Computed values

| Formula | Symmetry | System | Functional | Result |
|---|---|---|---|---|
| tetragonal Hf2As3S | No. 99 | - | DFT (PBEsol) | resistivity–mean free path product in the basal plane 13.49 10⁻¹⁶ Ω m²; ρ × λ parallel to the c axis 206.8 10⁻¹⁶ Ω m²; ν_VRH 0.287; aggregate compressional wave velocity VP 4.745 km s⁻¹; polycrystalline shear wave velocity 2.594 km s⁻¹; elastic Debye temperature θD 328.5 K |
| nine-layer rhombohedral BaRuO3 | - | -1.6% strain applied along the [0001] axis | r2SCAN meta-GGA | density of states N(E) averaged over approximately EF ± 0.4 eV 0.598 states/eV per atom; energy relative to the unstrained structure 2.472 meV/atom; σ (uniaxial, tension positive) -3.599 GPa |
| SnGe2STe2 | P3m1 | - | r2SCAN-L | electron band mass 0.24 m0 |
| tetragonal TaP | No. 109 | -1.6% strain applied along the [110] axis | WC | mean atomic volume 15.5 Å³ per atom |